{"compound": "MgGe2S2Se", "space_group": "I4/mmm", "method": "GGA-PBEsol", "calculated bandgap [eV]": 0.4}
{"compound": "ordered Hf0.5Ti0.5SeTe", "space_group": "P-3m1", "method": "rev-vdW-DF2", "calculated bandgap [eV]": 0.0}
{"compound": "Y2SbTe", "space_group": "P4/mmm", "system": "in the In2SbTe lattice", "method": "LDA", "calculated bandgap [eV]": 0.0}
{"compound": "TaO2H", "space_group": "R3m", "method": "SCAN+rVV10", "calculated bandgap [eV]": 3.3}